- PbLa$_2$V$_2$WO$_{12}$ in C2/c, temperature: 300: Boltzmann equation in PET-MAD, on a structure that the potential relaxed and DFT didn't share of the lattice thermal conductivity that is tunnelling between modes at 300 K by the Boltzmann equation in a learned potential 43.94 %, share of the heat-carrying phonons' scattering that is by four-phonon collisions at 300 K by the Boltzmann equation in a learned potential 7.7 %, free path beyond which half of the heat is carried at 300 K by the Boltzmann equation in a learned potential 4.7 nm, lattice thermal conductivity along a at 300 K by the Boltzmann equation in a learned potential 1.24 W/(m K), lattice thermal conductivity along b at 300 K by the Boltzmann equation in a learned potential 0.98 W/(m K), lattice thermal conductivity along c at 300 K by the Boltzmann equation in a learned potential 1.35 W/(m K)
- Ni4VPO8F2 in P21/c, temperature: 300: Boltzmann equation in PET-OMat, on a structure that the potential relaxed and DFT didn't share of the lattice thermal conductivity that is tunnelling between modes at 300 K by the Boltzmann equation in a learned potential 25.29 %, share of the heat-carrying phonons' scattering that is by four-phonon collisions at 300 K by the Boltzmann equation in a learned potential 6.7 %, free path beyond which half of the heat is carried at 300 K by the Boltzmann equation in a learned potential 21.5 nm, lattice thermal conductivity along a at 300 K by the Boltzmann equation in a learned potential 2.20 W/(m K), lattice thermal conductivity along b at 300 K by the Boltzmann equation in a learned potential 2.96 W/(m K), lattice thermal conductivity along c at 300 K by the Boltzmann equation in a learned potential 2.30 W/(m K)
- AcZnAsO in P4/nmm, temperature: 300: Boltzmann equation in PET-MAD, on a structure that the potential relaxed and DFT didn't share of the lattice thermal conductivity that is tunnelling between modes at 300 K by the Boltzmann equation in a learned potential 1.91 %, share of the heat-carrying phonons' scattering that is by four-phonon collisions at 300 K by the Boltzmann equation in a learned potential 9.7 %, free path beyond which half of the heat is carried at 300 K by the Boltzmann equation in a learned potential 20.0 nm, lattice thermal conductivity along a at 300 K by the Boltzmann equation in a learned potential 6.09 W/(m K), lattice thermal conductivity along b at 300 K by the Boltzmann equation in a learned potential 6.09 W/(m K), lattice thermal conductivity along c at 300 K by the Boltzmann equation in a learned potential 1.78 W/(m K)
- SrLaMgTaN$_4$ in P2$_1$/c, temperature: 300: Boltzmann equation in PET-OMat, on a structure that the potential relaxed and DFT didn't share of the lattice thermal conductivity that is tunnelling between modes at 300 K by the Boltzmann equation in a learned potential 9.12 %, share of the heat-carrying phonons' scattering that is by four-phonon collisions at 300 K by the Boltzmann equation in a learned potential 5.3 %, free path beyond which half of the heat is carried at 300 K by the Boltzmann equation in a learned potential 34.6 nm, lattice thermal conductivity along a at 300 K by the Boltzmann equation in a learned potential 2.83 W/(m K), lattice thermal conductivity along b at 300 K by the Boltzmann equation in a learned potential 4.68 W/(m K), lattice thermal conductivity along c at 300 K by the Boltzmann equation in a learned potential 4.23 W/(m K)
- ZnBeTe$_2$ in P-4m2, temperature: 300: Boltzmann equation in PET-MAD, on a structure that the potential relaxed and DFT didn't share of the lattice thermal conductivity that is tunnelling between modes at 300 K by the Boltzmann equation in a learned potential 0.66 %, share of the heat-carrying phonons' scattering that is by four-phonon collisions at 300 K by the Boltzmann equation in a learned potential 10.5 %, free path beyond which half of the heat is carried at 300 K by the Boltzmann equation in a learned potential 278.5 nm, lattice thermal conductivity along a at 300 K by the Boltzmann equation in a learned potential 21.14 W/(m K), lattice thermal conductivity along b at 300 K by the Boltzmann equation in a learned potential 21.14 W/(m K), lattice thermal conductivity along c at 300 K by the Boltzmann equation in a learned potential 12.71 W/(m K)
- MgV$_2$O$_6$ (magnesium metavanadate) in C2/m, temperature: 300: Boltzmann equation in PET-MAD, on a structure that the potential relaxed and DFT didn't share of the lattice thermal conductivity that is tunnelling between modes at 300 K by the Boltzmann equation in a learned potential 12.40 %, share of the heat-carrying phonons' scattering that is by four-phonon collisions at 300 K by the Boltzmann equation in a learned potential 8.9 %, free path beyond which half of the heat is carried at 300 K by the Boltzmann equation in a learned potential 4.9 nm, lattice thermal conductivity along a at 300 K by the Boltzmann equation in a learned potential 4.10 W/(m K), lattice thermal conductivity along b at 300 K by the Boltzmann equation in a learned potential 6.19 W/(m K), lattice thermal conductivity along c at 300 K by the Boltzmann equation in a learned potential 3.78 W/(m K)
- Li3Sc3Mg2Pb4 in P-43m, temperature: 300, grain: 50: Boltzmann equation in PET-MAD, on a structure that the potential relaxed and DFT didn't share of the lattice thermal conductivity that is tunnelling between modes at 300 K by the Boltzmann equation in a learned potential 1.71 %, share of the heat-carrying phonons' scattering that is by four-phonon collisions at 300 K by the Boltzmann equation in a learned potential 18.0 %, free path beyond which half of the heat is carried at 300 K by the Boltzmann equation in a learned potential 204.5 nm, lattice thermal conductivity along a at 300 K by the Boltzmann equation in a learned potential 6.61 W/(m K), lattice thermal conductivity along b at 300 K by the Boltzmann equation in a learned potential 6.61 W/(m K), lattice thermal conductivity along c at 300 K by the Boltzmann equation in a learned potential 6.61 W/(m K)
- Cu$_3$Mg$_2$TaO$_6$ in C2/m, temperature: 300: Boltzmann equation in PET-MAD, on a structure that the potential relaxed and DFT didn't share of the lattice thermal conductivity that is tunnelling between modes at 300 K by the Boltzmann equation in a learned potential 5.39 %, share of the heat-carrying phonons' scattering that is by four-phonon collisions at 300 K by the Boltzmann equation in a learned potential 17.3 %, free path beyond which half of the heat is carried at 300 K by the Boltzmann equation in a learned potential 15.6 nm, lattice thermal conductivity along a at 300 K by the Boltzmann equation in a learned potential 4.63 W/(m K), lattice thermal conductivity along b at 300 K by the Boltzmann equation in a learned potential 3.60 W/(m K), lattice thermal conductivity along c at 300 K by the Boltzmann equation in a learned potential 8.04 W/(m K)
- NiO$_2$ (nickel dioxide) in Fd-3m, temperature: 300: Boltzmann equation in PET-OMat, on a structure that the potential relaxed and DFT didn't share of the lattice thermal conductivity that is tunnelling between modes at 300 K by the Boltzmann equation in a learned potential 0.78 %, share of the heat-carrying phonons' scattering that is by four-phonon collisions at 300 K by the Boltzmann equation in a learned potential 2.6 %, free path beyond which half of the heat is carried at 300 K by the Boltzmann equation in a learned potential 96.1 nm, lattice thermal conductivity along a at 300 K by the Boltzmann equation in a learned potential 38.84 W/(m K), lattice thermal conductivity along b at 300 K by the Boltzmann equation in a learned potential 38.84 W/(m K), lattice thermal conductivity along c at 300 K by the Boltzmann equation in a learned potential 38.84 W/(m K)
- KBaMg2GeBi in Pmma, no. 51, temperature: 300: Boltzmann equation in PET-MAD, on a structure that the potential relaxed and DFT didn't share of the lattice thermal conductivity that is tunnelling between modes at 300 K by the Boltzmann equation in a learned potential 3.68 %, share of the heat-carrying phonons' scattering that is by four-phonon collisions at 300 K by the Boltzmann equation in a learned potential 7.0 %, free path beyond which half of the heat is carried at 300 K by the Boltzmann equation in a learned potential 32.2 nm, lattice thermal conductivity along a at 300 K by the Boltzmann equation in a learned potential 2.34 W/(m K), lattice thermal conductivity along b at 300 K by the Boltzmann equation in a learned potential 2.10 W/(m K), lattice thermal conductivity along c at 300 K by the Boltzmann equation in a learned potential 1.15 W/(m K)
- AlGePN$_4$ in P2$_1$/m, temperature: 300: Boltzmann equation in PET-MAD, on a structure that the potential relaxed and DFT didn't share of the lattice thermal conductivity that is tunnelling between modes at 300 K by the Boltzmann equation in a learned potential 0.43 %, share of the heat-carrying phonons' scattering that is by four-phonon collisions at 300 K by the Boltzmann equation in a learned potential 3.7 %, free path beyond which half of the heat is carried at 300 K by the Boltzmann equation in a learned potential 118.2 nm, lattice thermal conductivity along a at 300 K by the Boltzmann equation in a learned potential 41.31 W/(m K), lattice thermal conductivity along b at 300 K by the Boltzmann equation in a learned potential 81.87 W/(m K), lattice thermal conductivity along c at 300 K by the Boltzmann equation in a learned potential 28.15 W/(m K)
- NiPtTeO$_6$ in P312, temperature: 300: Boltzmann equation in PET-OMat, on a structure that the potential relaxed and DFT didn't share of the lattice thermal conductivity that is tunnelling between modes at 300 K by the Boltzmann equation in a learned potential 1.41 %, share of the heat-carrying phonons' scattering that is by four-phonon collisions at 300 K by the Boltzmann equation in a learned potential 5.8 %, free path beyond which half of the heat is carried at 300 K by the Boltzmann equation in a learned potential 46.2 nm, lattice thermal conductivity along a at 300 K by the Boltzmann equation in a learned potential 13.73 W/(m K), lattice thermal conductivity along b at 300 K by the Boltzmann equation in a learned potential 13.73 W/(m K), lattice thermal conductivity along c at 300 K by the Boltzmann equation in a learned potential 6.07 W/(m K)
- Co4Sn3Ge3Te6 in R-3, temperature: 300: Boltzmann equation in PET-MAD, on a structure that the potential relaxed and DFT didn't share of the lattice thermal conductivity that is tunnelling between modes at 300 K by the Boltzmann equation in a learned potential 6.33 %, share of the heat-carrying phonons' scattering that is by four-phonon collisions at 300 K by the Boltzmann equation in a learned potential 4.8 %, free path beyond which half of the heat is carried at 300 K by the Boltzmann equation in a learned potential 80.2 nm, lattice thermal conductivity along a at 300 K by the Boltzmann equation in a learned potential 2.80 W/(m K), lattice thermal conductivity along b at 300 K by the Boltzmann equation in a learned potential 2.80 W/(m K), lattice thermal conductivity along c at 300 K by the Boltzmann equation in a learned potential 3.38 W/(m K)
- Al$_2$Se$_3$ (aluminum selenide) in Imm2, temperature: 300: Boltzmann equation in PET-MAD, on a structure that the potential relaxed and DFT didn't share of the lattice thermal conductivity that is tunnelling between modes at 300 K by the Boltzmann equation in a learned potential 0.66 %, share of the heat-carrying phonons' scattering that is by four-phonon collisions at 300 K by the Boltzmann equation in a learned potential 10.0 %, free path beyond which half of the heat is carried at 300 K by the Boltzmann equation in a learned potential 51.7 nm, lattice thermal conductivity along a at 300 K by the Boltzmann equation in a learned potential 15.92 W/(m K), lattice thermal conductivity along b at 300 K by the Boltzmann equation in a learned potential 7.97 W/(m K), lattice thermal conductivity along c at 300 K by the Boltzmann equation in a learned potential 7.16 W/(m K)
- LiCu$_2$TaTe$_4$ in P-42m, temperature: 300: Boltzmann equation in PET-MAD, on a structure that the potential relaxed and DFT didn't share of the lattice thermal conductivity that is tunnelling between modes at 300 K by the Boltzmann equation in a learned potential 1.03 %, share of the heat-carrying phonons' scattering that is by four-phonon collisions at 300 K by the Boltzmann equation in a learned potential 11.4 %, free path beyond which half of the heat is carried at 300 K by the Boltzmann equation in a learned potential 82.8 nm, lattice thermal conductivity along a at 300 K by the Boltzmann equation in a learned potential 6.57 W/(m K), lattice thermal conductivity along b at 300 K by the Boltzmann equation in a learned potential 6.57 W/(m K), lattice thermal conductivity along c at 300 K by the Boltzmann equation in a learned potential 1.44 W/(m K)
- SrVB$_2$O$_6$ in R-3, temperature: 300, grain: 50: Boltzmann equation in PET-OMat, on a structure that the potential relaxed and DFT didn't share of the lattice thermal conductivity that is tunnelling between modes at 300 K by the Boltzmann equation in a learned potential 9.01 %, share of the heat-carrying phonons' scattering that is by four-phonon collisions at 300 K by the Boltzmann equation in a learned potential 6.8 %, free path beyond which half of the heat is carried at 300 K by the Boltzmann equation in a learned potential 17.5 nm, lattice thermal conductivity along a at 300 K by the Boltzmann equation in a learned potential 4.88 W/(m K), lattice thermal conductivity along b at 300 K by the Boltzmann equation in a learned potential 4.88 W/(m K), lattice thermal conductivity along c at 300 K by the Boltzmann equation in a learned potential 3.83 W/(m K)